First-principles data

| crystal | space group | theory | result |
|---|---|---|---|
| La6Zn23Ge | Fm-3m | r2SCAN meta-GGA | interband ε_2 at 3 eV 12; interband ε_2 at 5 eV 6.6 |
| W3Rh5 | Amm2 | r2SCAN meta-GGA | interband ε_2 at 3 eV 29; interband ε_2 at 5 eV 12 |
| SrZn2In | Pmma | r2SCAN meta-GGA | interband ε_2 at 0.5 eV 30; interband ε_2 at 0.75 eV 18; interband ε_2 at 1 eV 23; interband ε_2 at 1.25 eV 27; interband ε_2 at 1.5 eV 25; interband ε_2 at 2 eV 20 |
| TaNb4Sb4 | I4/m | r2SCAN meta-GGA | interband ε_2 at 0.5 eV 54; interband ε_2 at 0.75 eV 38; interband ε_2 at 1 eV 35; interband ε_2 at 1.25 eV 30; interband ε_2 at 1.5 eV 25; interband ε_2 at 2 eV 19 |